First-principles data

According to CCSD(T)//ωB97X-D3(BJ), gaseous CoS2 (name: cobalt disulfide) (remark: not checked against measurements; a ground state's spin is unsure) has a vertical ionization energy of 9.14 eV, an adiabatic ionization energy (the cation is rearranged) of 7.16 eV, a vertical electron affinity of 3.56 eV, an adiabatic electron affinity of 3.64 eV and an anion vertical detachment energy of 3.68 eV.
At the DFT (r2SCAN) level, the O atom (of those within 4 Å) whose 1s level changes most at an O vacancy (charge +2) in amorphous InGaZnO_x (In/Ga/Zn molar ratio 2/1/1) (remark: such values missed their lab check; a learned potential made the glass; some sites aren't minima in HSE06; some sites include a lasting rearrangement of the glass) shows a size of the quadrupole coupling C_Q of ¹⁷O (mean over 26 sites) of 3.63 MHz, a size of the quadrupole coupling C_Q of ¹⁷O (lowest of 26 sites) of 0.41 MHz, a size of the quadrupole coupling C_Q of ¹⁷O (highest of 26 sites) of 6.45 MHz, a scatter (1σ) of the size of the quadrupole coupling C_Q of ¹⁷O (over 26 sites) of 1.46 MHz, a size of the quadrupole coupling C_Q of ¹⁷O (mean over the 3 sites where it's bonded to 2 In and 1 Ga) of 5.26 MHz and a size of the quadrupole coupling C_Q of ¹⁷O (mean over the 3 sites where it's bonded to 2 In, 1 Ga and 1 Zn) of 3.48 MHz.